Calculated properties

Task: estimate the r2SCAN meta-GGA result for YSc2Se4 [Cmcm].
Answer: formation energy -2.0 eV/atom

Q: What does r2SCAN meta-GGA give for LaNdS<sub>2</sub>F<sub>2</sub> [P4mm]?
A: The formation energy is -3.4 eV/atom.

Task: estimate the r2SCAN meta-GGA result for high carnegieite (NaAlSiO<sub>4</sub>).
Answer: distance to the next valence band 0.00 eV

Q: What does r2SCAN meta-GGA give for FeCo2Pt [I4/mmm]?
A: The interband ε2 (3 eV) is 15 and the interband ε2 (5 eV) is 6.0.

Task: estimate the r2SCAN meta-GGA result for ScCoIr<sub>2</sub>Ga<sub>4</sub> [R-3m].
Answer: sizes of spin moments (with spin-orbit coupling, Co) 1.32 μB

Q: What does GW (G₀W₀@r2SCAN) give for CaTi4(PO4)6 [R-3]?
A: The calculated least direct gap is 5.49 eV, the quasiparticle weight at valence top is 0.75 and the quasiparticle weight at conduction bottom is 0.72.

Task: estimate the r2SCAN meta-GGA result for W<sub>2</sub>RuB<sub>2</sub> [P4/mnc].
Answer: states at the Fermi level 0.27 per eV per atom

Q: What does r2SCAN meta-GGA give for La<sub>2</sub>YAg<sub>3</sub> [P4/mmm]?
A: The mean Bader charge (La) is 1.29 e, the mean Bader charge (Y) is 1.61 e and the mean Bader charge (Ag) is -1.40 e.

Q: What does r2SCAN meta-GGA give for PdPtB [Pmn2<sub>1</sub>]?
A: The states at the Fermi level per eV per atom of its element (Pd 4d) is 0.19, the states at the Fermi level per eV per atom of its element (Pt 5d) is 0.19 and the states at the Fermi level per eV per atom of its element (B 2p) is 0.21.

Task: estimate the r2SCAN meta-GGA result for YScSe<sub>2</sub> [R-3m].
Answer: absorption of a small sphere in water (400 to 700 nm) 47 μm²/μm³ and absorption of a small sphere in water (700 to 1350 nm) 7.3 μm²/μm³

Task: estimate the HSE06 hybrid DFT result for CrV2MoO6 [R3].
Answer: calculated least direct gap 2.34 eV

Task: estimate the r2SCAN meta-GGA result for Ni<sub>4</sub>Zn<sub>3</sub>Ge [I4/mmm].
Answer: elastic constant (C11) 252 GPa, elastic constant (C12) 93.9 GPa, elastic constant (C13) 167 GPa, elastic constant (C33) 179 GPa, elastic constant (C44) 107 GPa and elastic constant (C66) 38.8 GPa